1. Ga vacancy near the pseudomorphic In0.5Ga0.5As/InP(001) interface, depth 2.3 Å in In0.5Ga0.5As from interface 1, 4 As nearest neighbours: HSE (remark: one site in one model; this method missed its lab check) isotropic hyperfine coupling constant A_iso of the 75As nucleus with the most spin density, charge state -2 286.5 MHz
2. regular As-As bond with an added Cl atom near the Al2O3/As-terminated In0.5Ga0.5As(001) interface, at a depth of 1.2 Å in In0.5Ga0.5As, measured from interface 1 between its upper As-terminated (001) face and Al2O3: HSE (remark: one site in one model; the passivant doesn't stay bonded at the defect; this method missed its lab check) isotropic hyperfine coupling constant A_iso of the 75As nucleus with the most spin density, charge state 0 77.9 MHz